- monoclinic YGeSbTe₄ (P2₁/m): AMSET without the carriers' screening of phonons (r2SCAN's bands fitted to HSE06's, with spin-orbit coupling) hole mobility at p = 10¹⁹ cm⁻³ and 900 K (AMSET) 7 cm² V⁻¹ s⁻¹